Within r²SCAN, ZnRu6Zr5 (space group Immm) is found to have a nearest neighbours (Zr–Ru) of 2.69 Å and a nearest neighbours (Ru–Zn) of 2.80 Å.